{"formula": "Nb5Cr", "sg": "Cmmm", "case": "-2.4% biaxial strain in the (010) plane", "xc": "SevenNet-l3i5 (machine-learned potential)", "remark": "without LO-TO splitting", "maximum zone-center phonon frequency (no LO-TO splitting) [cm^-1]": 231}